GaPb2SbO6 [P4/mmm, tetragonal] / PBE / a-axis length 4.002 Å / lattice parameter c 8.137 Å / D_calc 8.944 g/cc / nearest-neighbor distance averaged over all atoms 2.133 Å / smallest first-neighbour distance of gallium 2.001 Å / maximum first-shell bond length around gallium 2.084 Å
SnCu2Ag [R-3m, rhombohedral], at 1.5 gigapascals / r2SCAN / volume change -1.314 %
ordered ZrS1.5Te0.5 [P3m1, trigonal], biaxially strained by +3% in the (0001) plane / PBE+D3(BJ) / ε⊥ (normal to the (0001) plane) -3.253 %
PtBaSb [P-6m2, hexagonal] / WC / average DOS within approximately ±0.2 eV of the Fermi level 0.677 states/eV per atom